Computed values

crystal & symmetry & functional & result \\
\hline
NaZnMnI5 & No. 146 & r2SCAN & formation energy per atom -0.83 eV atom⁻¹ \\
CaBiF7 & P21/m & r2SCAN & first-stage gravimetric F2 release capacity 9.9 % \\
Fe2OCl4 & No. 38 & r2SCAN+U & calculated bandgap energy 2.67 eV \\
TlB2F7 & No. 5 & r2SCAN0 & cell volume per atom 14.7 A^3/atom \\
V6FeRh & No. 200 & r2SCAN & formation energy per atom -0.22 eV atom⁻¹ \\
NaInSn2 & No. 19 & r2SCAN & cell volume per atom 30.1 A^3/atom \\
CaUF5 & No. 123 & r2SCAN & cell volume per atom 12.6 A^3/atom \\
Tl2CuPdCl6 & No. 4 & r2SCAN+rVV10 & formation energy per atom -0.95 eV atom⁻¹ \\